Crystal & Symmetry & Functional & Result \\
\hline
monoclinic Bi$_{2}$MnO$_{6}$Ti & #6 & r2SCAN+U & antiferromagnetic ordering temperature 8.0 K; mean-field transition temperature T$_{MF}$ 12 K; Weiss temperature θ$_{W}$ -9.1 K; magnon bandwidth 1.4 meV; maximum magnon velocity 0.70 km s⁻¹; spin-wave velocity along the slowest direction 0.34 km s⁻¹ \\
La2NiScO6 & P21/c & r2SCAN+U & antiferromagnetic ordering temperature 8.4 K; mean-field transition temperature T$_{MF}$ 18 K; Weiss temperature θ$_{W}$ -3.3 K \\